Computed values

At the DFT-r2SCAN level, Bi2AlO2F5 (C2/m) shows a density of 6.34 g cm⁻³, a decomposition energy ΔEd (compound minus competing phases) of 59 meV per atom and an energy of cohesion of 4.48 eV/atom.
At the DFT-r2SCAN level, PbFeO₃ (Pm3̄m, No. 221) shows a density of 8.95 g cm⁻³, a decomposition energy ΔEd (compound minus competing phases) of 69 meV per atom, an energy of cohesion of 4.53 eV/atom and a N(EF) of 0.14 per eV per atom.
At the DFT-r2SCAN level, La₂FeO₂S₂ (Ibam, No. 72) shows a density of 5.20 g cm⁻³, a decomposition energy ΔEd (compound minus competing phases) of 5 meV per atom and an energy of cohesion of 6.07 eV/atom.
According to DFT-r2SCAN, Ni₅H (I4/m, No. 87) has a density of 8.94 g cm⁻³, a decomposition energy ΔEd (compound minus competing phases) of 40 meV per atom, an energy of cohesion of 4.23 eV/atom and a N(EF) of 1.29 per eV per atom.
At the r2SCAN+rVV10 level, CsCuWSe₄ (Pma2, No. 28) shows a density of 4.90 g cm⁻³, a decomposition energy ΔEd (compound minus competing phases) of 79 meV per atom and an energy of cohesion of 4.09 eV/atom.
According to r2SCAN+rVV10, PbSn₂BrF₅ (Cm, No. 8) has a density of 6.23 g cm⁻³, a decomposition energy ΔEd (compound minus competing phases) of 7 meV per atom and an energy of cohesion of 4.02 eV/atom.
According to r2SCAN+rVV10, CaTe (F4̄3m, No. 216) has a density of 3.19 g cm⁻³, a decomposition energy ΔEd (compound minus competing phases) of 330 meV per atom and an energy of cohesion of 3.96 eV/atom. As measured, CaTe (B1, Fm-3m) has a density of 4.33 g/cm³. As measured, CaTe (Fm-3m) has a cohesive energy of 662 kJ/mol (heats of formation).
At the r2SCAN+U level, Ba3VO5 (P4/mmm) shows a density of 6.05 g cm⁻³ and a decomposition energy ΔEd (compound minus competing phases) of 31 meV per atom.